Simulation summary

formula & space group & case & method & remark & lowest optical phonon at the zone centre (negative if imaginary) [cm⁻¹] \\
\hline
TiTa2Al9 & Fmmm & +0.5% biaxial strain in the (001) plane & PET-OMat-S (machine-learned potential) & - & 81.84 \\
ZrHfTi2Si4 & Pmmm & - & PET-MAD-S 1.6 (machine-learned potential) & - & -98.98 \\
AgBSn & P63/mmc & - & DFT-LDA & - & -177.7 \\
Al₂PSb & R-3m & - & DFT-LDA & - & 112.2 \\
Zn₃MgS₃Te & P3m1 & uniaxial [11-20] strain of +3% & MACE-MPA-0 (machine-learned potential) & - & 39.54 \\
Pb₂RbCsI₆ & P4/mmm & - & PET-MAD-S 1.6 (machine-learned potential) & - & -29.15 \\
Zn₄MgS₅ & I-4m2 & - & MACE-MPA-0 (machine-learned potential) & - & 61.37 \\
Na4SbNbAs4 & I222 & - & DFT (PBE) & doubtful & 10.10 \\
ZnGeN₂ & R3m & in the unit cell of ZnSiN₂ & AM05 & - & 105.0 \\
AlInPSb & R3m & - & DFT-LDA & - & 51.85 \\
AsPTe3 & C2/m & - & PBE+D3(BJ) & - & 49.59 \\
Zr₂CaPbO₆ & I-42m & - & MACE-MPA-0 (machine-learned potential) & - & -131.9 \\
VNbN2 & Pmm2 & - & PET-OMAD-S (machine-learned potential) & - & 252.8 \\
Ge₂SiC & P-6m2 & external pressure of 1 GPa & DFT-LDA & - & -214.0 \\
galena (PbS) & - & uniaxial [001] strain of +1.2% & DFT (PBEsol) & - & 50.86 \\
Zn2InN & Cmcm & - & PET-MAD-S 1.6 (machine-learned potential) & - & -49.82 \\